{"formula": "orthorhombic Co3Ni5", "sg": "Pmm2", "case": "neutral Co vacancy (site 3 of 3), supercell size: 32 atoms", "xc": "r2SCAN", "average displacement of first-nearest-neighbor atoms away from the defect site [Å]": -0.029, "largest displacement of a host atom [Å]": 0.059}